First-principles data

| formula | space group | system | method | remark | result |
|---|---|---|---|---|---|
| MgHgS2 | P-4m2 | - | r2SCAN+rVV10 | - | largest principal value of the r2SCAN BTE lattice thermal conductivity tensor at 300 K 2.77 W/(m K) |
| Ba2Bi2O5 | P21/c, No. 14 | - | r²SCAN | - | largest principal value of the r2SCAN BTE lattice thermal conductivity tensor at 300 K 1.59 W/(m K) |
| Cu2ZnGeTeS3 | P1, No. 1 | temperature: 300 | r²SCAN | - | largest principal value of the r2SCAN BTE lattice thermal conductivity tensor at 300 K 6.44 W/(m K); directionally averaged lattice thermal conductivity κl at 300 K for a monoisotopic composition (Peierls–Boltzmann equation, r2SCAN) 6.33 W/(m K); 4ph scattering rate Γ_4ph normalised by the total rate for heat-carrying modes at 300 K (BTE with r2SCAN force constants) 12.2 %; Λ50 at 300 K (phonon BTE, r2SCAN) 133.2 nm; r2SCAN-BTE κl ∥ a at 300 K 6.06 W/(m K); κL along b at 300 K (r2SCAN, phonon BTE) 6.30 W/(m K) |
| Al4GeO8 | C2/m, No. 12 | - | r²SCAN | - | largest principal value of the r2SCAN BTE lattice thermal conductivity tensor at 300 K 41.37 W/(m K) |
| α-AgGaO2 | R-3m, No. 166 | - | r²SCAN | - | largest principal value of the r2SCAN BTE lattice thermal conductivity tensor at 300 K 29.02 W/(m K); ratio of polycrystalline to single-crystal lattice thermal conductivity for 50 nm grains at 300 K in r2SCAN 52 % |
| CdZnSeS | R3m, No. 160 | - | r²SCAN | - | largest principal value of the r2SCAN BTE lattice thermal conductivity tensor at 300 K 5.89 W/(m K); lattice thermal conductivity enhancement on isotopic purification at 300 K (r2SCAN) 1.73 % |
| cubic AgIn5S8 | - | - | r²SCAN | - | largest principal value of the r2SCAN BTE lattice thermal conductivity tensor at 300 K 2.30 W/(m K) |
| ilmenite-type NaBiO3 | - | - | r2SCAN+rVV10 | - | largest principal value of the r2SCAN BTE lattice thermal conductivity tensor at 300 K 6.98 W/(m K) |
| Cd2FeSbO6 | P21/c, No. 14 | temperature: 300 | r²SCAN | without scattering by spins | largest principal value of the r2SCAN BTE lattice thermal conductivity tensor at 300 K 4.08 W/(m K); directionally averaged lattice thermal conductivity κl at 300 K for a monoisotopic composition (Peierls–Boltzmann equation, r2SCAN) 3.90 W/(m K); r2SCAN-BTE κl ∥ a at 300 K 4.06 W/(m K); κL along b at 300 K (r2SCAN, phonon BTE) 3.85 W/(m K); c-axis phonon thermal conductivity κph at T = 300 K (Boltzmann transport equation, r²SCAN meta-GGA) 3.78 W/(m K) |
| Be2TeS | I-42d | - | r²SCAN | - | largest principal value of the r2SCAN BTE lattice thermal conductivity tensor at 300 K 34.62 W/(m K) |
| stannite CuZn2InSe4 | - | - | r²SCAN | - | largest principal value of the r2SCAN BTE lattice thermal conductivity tensor at 300 K 8.27 W/(m K) |
| Cd2ZnO3 | Imm2, No. 44 | - | r²SCAN | - | largest principal value of the r2SCAN BTE lattice thermal conductivity tensor at 300 K 12.37 W/(m K) |
| Sm3GaO6 | Cmc21, No. 36 | - | r²SCAN | - | largest principal value of the r2SCAN BTE lattice thermal conductivity tensor at 300 K 6.25 W/(m K) |
| ZnAlON | Pmc21, No. 26 | - | r²SCAN | - | largest principal value of the r2SCAN BTE lattice thermal conductivity tensor at 300 K 28.95 W/(m K) |
| Ba2Zn7F18 | P-1, No. 2 | - | r²SCAN | - | largest principal value of the r2SCAN BTE lattice thermal conductivity tensor at 300 K 1.95 W/(m K) |
| Cu2GaAlSeS3 | P1, No. 1 | - | r²SCAN | - | largest principal value of the r2SCAN BTE lattice thermal conductivity tensor at 300 K 7.66 W/(m K) |